Computed values

We ran transition-state theory on optB88-vdW//r2SCAN+rVV10 (no better than guessing on published processes) on the initial uptake of BCl3 with no inhibitor on bare Si(100), with buckled dimers (p(2×2)) versus amorphous HfO2 with 6.7 OH per nm² (precursor at 10 Pa) (remark: r2SCAN+rVV10 missed its lab check on sticking probabilities; first steps on ideal surfaces, not a film's selectivity; one patch of a glass that a learned potential made; the limits are for a further step that takes 1 s or no time; this approach missed its lab check on selectivity; uptake on HfO2 may be too high; uptake on bare Si may be too high) and found that its lower limit of log10 of the uptake rate on bare Si over that on HfO2 (500 °C) is -1.8, its lower limit of log10 of the uptake rate on bare Si over that on HfO2 (600 °C) is -3.3, its upper limit of log10 of the uptake rate on bare Si over that on HfO2 (500 °C) is 0.0 and its upper limit of log10 of the uptake rate on bare Si over that on HfO2 (600 °C) is 0.0.